Computed values

Q: What does r²SCAN give for complex of one oxygen vacancy and 2 fluorine atoms near the a-Al₂O₃/a-InGaZnO₄ interface (z = 2.0 Å into amorphous Al₂O₃, with z = 0 at interface 2) (remark: one site in one model; a lower structure may be missing; not checked against measurements)?
A: The passivation reaction energy (negative if exothermic) exchanging atoms with F2 molecules (Fermi level at mid-gap of amorphous InGaZnO4) is -5.86 eV and the passivation reaction energy (negative if exothermic) from 2 HF, releasing H2 (Fermi level at mid-gap of amorphous InGaZnO4) is -0.22 eV.